First-principles data

| crystal | space group | case | theory | work function φ [eV] |
|---|---|---|---|---|
| ZnPtAsO6(0001) surface | P-31c | half a layer of Zn termination above 3 O | DFT-r2SCAN | 7.2 |